First-principles data

Within r2SCAN, rhombohedral GaAlSeS (R3m, No. 160) is found to have a net magnetization of 0.00 μ_B/atom.
monoclinic Gd2GaHf3N3 (C2/m, No. 12) was studied in r2SCAN (remark: the magnetic order is undecided), where its net magnetization equals 0.00 μ_B/atom.